Simulation summary

r2SCAN+rVV10 gives the reaction O-H* + AlMe2(OiPr) → O-AlMe(OiPr)* + CH4 (AlMe2(OiPr) = isopropoxodimethylaluminium) at a full inhibitor layer of (dimethylamino)trimethylsilane (bound by SiMe3(NMe2) + H* → SiC3H9* + C2H7N; 2.7 per nm²), less one molecule per cell, on amorphous Al2O3 with 7.2 OH per nm² (1.11 nm² cell) (remark: not checked against measurements; one patch of a glass that a learned potential made; the slab has a lower form) a transition-state energy referenced to the reactants at infinite separation of -1.71 eV, a ΔE‡ (from the adsorbed state) of 0.69 eV, a change in transition-state energy due to the inhibitor (inhibited − uninhibited, most favorable site on each) of 0.19 eV, a ΔE_rxn (separated reactants → adsorbed products) of -2.69 eV and a reaction energy including product desorption, relative to the separated reactants of -3.62 eV.
DFT (r2SCAN) gives C bound to the Ti vacancy in TiAl3 (I4/mmm) (C adjacent to 4 Al and 1 Ti, including the cost of creating the vacancy, CH4 as C source with H2 as by-product, elemental reservoir for the removed Ti) (remark: not checked against measurements; a site further from the vacancy may bind it more) a dissolution energy neglecting zero-point vibrations of 4.80 eV and a ZPE-corrected solution energy of 4.24 eV.